DFT results

crystal  space group  case  theory  remark  substitutional energy [eV]
B2 PdMn  No. 221  Co<sub>Mn</sub> defect, 1 in every 16 substituted  DFT-PBE  -  0.9
ZrNbN<sub>2</sub>  No. 187  O<sub>N</sub> defect, 1 in every 18 substituted  DFT-r2SCAN  -  -1.4
MgP<sub>2</sub>SnS<sub>6</sub>  -  Si<sub>P</sub> defect in a sheet, 1 in every 6 substituted  DFT-PBEsol  -  -0.6
ordered In<sub>0.5</sub>Ga<sub>0.25</sub>Al<sub>0.25</sub>Sb  No. 25  Ge<sub>Ga</sub> defect, 1 in every 4 substituted  DFT-PBEsol  doubtful  0.8
Y<sub>2</sub>PF<sub>3</sub>  No. 65  C<sub>P</sub> defect, 1 in every 4 substituted  DFT-r2SCAN  -  3.6
ordered Ge<sub>0.75</sub>Si<sub>0.25</sub>O<sub>2</sub>  No. 65  Ag<sub>Si</sub> defect, 1 in every 4 substituted  DFT-PBE  -  9.8
B1 LaSe  -  S<sub>Se</sub> defect, 1 in every 16 substituted  PET-OMat-S (machine-learned potential)  -  -0.3
elpasolite Rb2NaYF6  Fm-3m  Zr substituting for Y, 1 in 4  DFT-r2SCAN  -  3.2
Lu<sub>2</sub>CoAl<sub>8</sub>  No. 65  Nb<sub>Lu</sub> defect, 1 in every 6 substituted  DFT-PBE  doubtful: it includes the strain energy of another functional's geometry  0.6
SnGe3SSe3  Pm  Ga substituting for Ge (next to 1 S and 2 Se), 1 in 12  DFT-r2SCAN  doubtful: it includes the strain energy of another functional's geometry  0.0
TiWAl<sub>6</sub>  No. 123  Nb<sub>Ti</sub> defect, 1 in every 4 substituted  MACE-MPA-0 (machine-learned potential)  -  -0.2
CdS  No. 164  Zn<sub>Cd</sub> defect, 1 in every 18 substituted  PBE+D3(BJ)  doubtful: it includes the strain energy of another functional's geometry  0.2